{"compound": "Mg4CdHgSe6", "space_group": "P1", "method": "DFT-HSE06", "lattice parameter along the a axis [angstrom]": 7.363, "unit-cell parameter b [angstrom]": 7.363, "c-axis length [angstrom]": 7.377, "theoretical density [g/cm^3]": 4.498, "⟨dNN⟩ [angstrom]": 2.587}
{"compound": "SnMo3S2Se6", "space_group": "P3m1", "method": "DFT (LDA)", "N(E) within ~0.4 eV of EF [states/eV per atom]": 0.199}
{"compound": "La2YCu3O6", "space_group": "C2/m", "system": "+3% biaxial strain in the (001) plane", "method": "DFT-PBEsol", "remark": "doubtful", "harmonic average of the effective mass of holes over crystal directions [mₑ]": 1.856}
{"compound": "Mo10Fe4Al", "space_group": "Amm2", "method": "DFT-PBE", "average volume per atom [Å3/atom]": 14.3}
{"compound": "Na2LiFeH6", "space_group": "P-3m1", "method": "DFT (LDA)", "average volume per atom [Å3/atom]": 10.2}
{"compound": "SnPt2Se6", "space_group": "C2/m", "system": "+0.5% uniaxial strain along [010]", "method": "r2SCAN+D3(BJ)", "longest Pt–neighbour distance in the first coordination sphere [angstrom]": 2.522, "mean transverse normal strain [%]": -0.165}
{"compound": "Pd8Ag", "space_group": "I4/mmm", "system": "+2.4% biaxial strain in the (001) plane", "method": "DFT-r2SCAN", "average volume per atom [Å3/atom]": 15.4}
{"compound": "VTi2Si3C6", "space_group": "P3m1", "system": "at 4 GPa", "method": "rSCAN", "N(E) within ~0.4 eV of EF [states/eV per atom]": 0.274}
{"compound": "PrFeSiGe", "space_group": "Amm2", "system": "-3% uniaxial strain along [001], other dimensions held", "method": "DFT-PBEsol", "⟨dNN⟩ [angstrom]": 2.475, "minimum first-shell coordination distance d_min of Fe [angstrom]": 2.246, "longest Fe–neighbour distance in the first coordination sphere [angstrom]": 2.309}
{"compound": "V2Sn3S6Se4", "space_group": "P3m1", "method": "rev-vdW-DF2", "spin polarization around the Fermi energy [%]": 67.68, "maximum local spin moment [μB]": 1.196}
{"compound": "TiGe2O6", "space_group": "P-31m", "method": "DFT-r2SCAN", "elastic Debye temperature θD [K]": 798.6}
{"compound": "CrMn2Fe", "space_group": "Fm-3m", "method": "PET-OMat-S (machine-learned potential)", "remark": "doubtful: the cell is unstable against strain in DFT", "compression modulus [GPa]": 132}